amorphous SiO2 dried to 1.4 free OH per nm², with strained Si atoms exposed, reaction AsH3 → AsH2* + H* (opening one of the surface's Si-O bonds), 1.45 nm² slab cell, gas phase at 10 Pa
functional: transition-state theory on ωB97M-V//r²SCAN+rVV10
remark: r2SCAN+rVV10 missed its lab check on sticking probabilities; one patch of a glass that a learned potential made; the slab has a lower form; with estimated vibrations
log10(k/s⁻¹) from the adsorbed state at 250 °C: -0.9